Calculations on a neutral B vacancy in Ti4BN2 in Cmcm with r²SCAN yield a total magnetic moment difference (cell with one vacancy minus perfect cell) of 0.00 μB.
Calculations on GaNbTi(11-20) in P6_3/mmc with the study of adsorption in HSE06 (starting from r2SCAN's structures) yield a Cl adsorption energy (HSE06) of -2.783 eV.
With r²SCAN, we obtain for Zn2Sc in P6_3/mmc a crystal elongation from the Wulff construction of 1.05, a Wulff shape flatness of 1, a Wulff area fraction of the main facet family of 39 %, an area-weighted mean surface energy from the Wulff construction of 1.42 J m⁻², a formation energy at a particle size of 5 nm of -0.207 eV atom⁻¹ and a particle sphericity from the Wulff construction of 0.97.
Calculations on Ga3Co2Nd in Cmcm with r²SCAN (remark: 4f moments left out) yield a magnetic moment of 0.00 Bohr magnetons per atom.
With HSE, we obtain for Ti2Rb2O5 in C2/m a calculated minimum vertical gap between the valence and conduction bands of 5.15 eV and a bandgap calculated with spin–orbit coupling (SOC) of 5.15 eV.
Calculations on MnPt6Sb in P4/mmm with r²SCAN yield a shear modulus of 66 GPa and a modulus of elasticity of 180 GPa.
With r²SCAN, we obtain for NbTi5C4 in C2/m a mean atomic volume of 12.3 Å³/atom.
Calculations on MoPt2-type Pt2W(110) (slab: large) with r²SCAN yield a DFT-r2SCAN adsorption energy of atomic hydrogen of -0.54 eV.
With r²SCAN, we obtain for Nb8AgCa7F48 in P-1 a formation enthalpy of -3.52 eV atom⁻¹.
With r2SCAN+rVV10, we obtain for GaKGeS4(001) in P2_1 a surface energy σ of 0.24 J m⁻².
With r²SCAN, we obtain for AlCsO2 in Fd-3m a formation enthalpy of -2.79 eV atom⁻¹.
With r²SCAN, we obtain for the (01-13) surface of TiV8W3 in P3m1 a surface energy σ of 3.04 J m⁻².
Calculations on PtPdNb6(201) in Pm-3 with r²SCAN yield a surface energy σ of 2.56 J m⁻².
With DD-r2SCANH with spin-orbit coupling, we obtain for Zn4SeS3 in R3m a calculated band gap E_g of 3.17 eV.
With HSEsol, we obtain for CaMg8Hg8Zn15Se32 in P-4 a mean atomic volume of 25.0 Å³/atom.
With DD-r2SCANH with spin-orbit coupling, we obtain for Ga2Ag2SeS3 in C2 a difference between the lowest direct and fundamental band gaps (E_dir − E_g) in DD-r2SCANH of 0.00 eV.
With RPBE, we obtain for SrPdSi in P213 (remark: +1.42 eV on another face) a difference in energy of adsorption (H minus S) at the GGA-RPBE level of 1.78 eV.
With r2SCANh, we obtain for Zn26CdS27 in F-43m a calculated band gap E_g of 3.29 eV.
With GGA-PBEsol, we obtain for Pt3LiB in P-62m a shear modulus of 56 GPa and a modulus of elasticity of 155 GPa.
With HSE, we obtain for Ga3O3N in R-3m a calculated minimum vertical gap between the valence and conduction bands of 3.39 eV and a bandgap calculated with spin–orbit coupling (SOC) of 3.39 eV.
Calculations on CdMgLi2As2 in P-4m2 with HSE yield a magnetic moment of 0.00 Bohr magnetons per atom.
Calculations on ScGaO3 in R-3 with r²SCAN yield a formation enthalpy of -2.92 eV atom⁻¹.
With r²SCAN, we obtain for NiAs-type SnIr(10-10) a work function of 4.50 eV.
Calculations on AlB2-type Al2Th with DFT-LDA yield a B_0 of 95 GPa.
With the study of adsorption in BEEF-vdW (on RPBE's structures), we obtain for the (01-11) surface of EuGe2-type CaSi2 in P-3m1 a BEEF-vdW ensemble spread of the O* binding energy of 0.42 eV, a standard deviation σ_BEEF of the binding energy of adsorbed OOH of 0.48 eV and a BEEF-vdW ensemble uncertainty in the adsorption energy difference between O and OOH of 0.27 eV.
With GGA-PBEsol, we obtain for AlZn3Zr2 in R-3m (remark: the magnetic order is undecided) a magnetic moment of 0.10 Bohr magnetons per atom.
With r2SCAN+rVV10, we obtain for Al2MgGeN4(102) in I-42m a surface energy σ of 2.46 J m⁻².
Calculations on BiAgO2 in P2_1/m with HSE yield a calculated band gap E_g of 2.21 eV.
With RPBE against the same mixture relaxed again, we obtain for Hf5Ga2N3 in R-3m (compare: mixture) a RPBE energy relative to the mixture of competing phases of 13 meV atom⁻¹.
Calculations on Ta5Se2 in I4/mmm with r2SCAN+rVV10 yield a B_0 of 90 GPa.
Calculations on Tl2Y5Te2 in Cmce with r2SCAN+rVV10 yield a density of 7.23 g/cm3, an energy above the convex hull of competing phases of 1 meV atom⁻¹, a cohesive energy of 4.48 eV atom⁻¹ and an electronic DOS g(E_F) of 0.41 per eV per atom.
With r²SCAN, we obtain for NbHfO4 in C2/m a density of 7.63 g/cm3, an energy above the convex hull of competing phases of 68 meV atom⁻¹ and a cohesive energy of 7.26 eV atom⁻¹.